DFT results

Compound, Space group, Case, Method, Density of states within about 0.4 eV of the Fermi level [states/eV per atom]
Ir2La5, "C2/c, No. 15", -, OFR2, 1.106
AuIrSr2C, "P4/mmm, No. 123", "potassium at the strontium position, 1 out of 12", HSE06, 0.259